DFT results

HSE06 + one-dimensional multiphonon theory gives Mo on Hf's site in monoclinic HfO2 (P21/c) (net spin 1 μB at charge -3 and 0 μB at charge -4, in a metastable form at charge -3) (remark: one charge is never the lowest (negative U); the repulsion is overstated; such values missed their lab check badly, and real capture can be far faster) a direct multiphonon capture cross-section at 300 K (electron capture at charge -3) of 4.6e-23 cm², a direct multiphonon capture cross-section at 450 K (electron capture at charge -3) of 1.2e-21 cm², a direct multiphonon capture coefficient at 300 K (electron capture at charge -3) of 4.3e-16 cm³/s and an activation energy of the capture cross-section near 300 K (electron capture at charge -3) of 0.23 eV.